- initially bare amorphous HfO2, then modified (O replaced by 2 Br: 0.8 per nm²), recoil ejection of HfBr from the surface, kick along the outward normal to the group HfBr as a whole with ligands that it shared with its neighbours, which has 5 Hf-O and 1 Br-Hf bonds to the surface and whose Hf lies 1.65 Å below the highest atom, 1.19 nm² cell at 0 K, one trajectory after a recoil of 20.77 eV, the departing fragment being the kicked atoms with any ligands that hung on them, less any that have broken away: r2SCAN molecular dynamics (remark: a learned potential made the glass) normal kinetic energy of the departing fragment at 14.45 fs 18.69 eV, normal kinetic energy of the departing fragment at 28.78 fs 16.07 eV, normal kinetic energy of the departing fragment at 43.64 fs 13.77 eV, normal kinetic energy of the departing fragment at 58.91 fs 12.08 eV, normal kinetic energy of the departing fragment at 76.95 fs 9.92 eV, normal kinetic energy of the departing fragment at 95.16 fs 7.12 eV